r²SCAN run on an N vacancy with added F near the interface of SiO2 on GaN(1-100), 0.5 Å into the GaN from interface 1 (remark: one site in one model; includes a wider rearrangement of the stack; not checked against measurements) finished: binding energy (positive if bound) relative to interstitial F 5.2 Å into the GaN (Fermi level at mid-gap of GaN) = 3.34 eV
r2SCAN+rVV10 with HSE06 band edges run on gallium antimonide, interstitial platinum (remark: a lower state may be missing; a further charge may be stable) finished: only stable charge = 0.00 e
r2SCAN+rVV10//rev-vdW-DF2 run on the reaction RuCp2* → Ru(Cp)* + (Cp)* on Ru(0001) precovered with 3.8 CO per nm², 1.59 nm² cell (remark: the same calculation in rev-vdW-DF2 missed its lab check on clean surfaces' barriers; the saddle is mainly another motion than the bond's breaking; the clean surface's value is doubtful) finished: energy of the transition state less that on the clean surface, both relative to the gas = -0.25 eV
r2SCAN-D4/SMD//B3LYP-D4 run on aqueous Si-Ge scission with HF₂⁻ as the etching species (SiH₂(GeH₃)-GeH₃ cluster for SiGe), no additional explicit waters, 1 M etchant, associative pathway (remark: this method missed its lab check; with so few waters the barrier may be far off; ωB97M-V's barriers for Ge and SiGe are far above those from measured etch rates) finished: Gibbs energy barrier at 25 °C (largest rise from the reactants or any minimum reached first) = 65.0 kJ/mol, log10 of the Eyring rate per bond in s⁻¹ (25 °C, 1 mol/L of etchant) = 1.4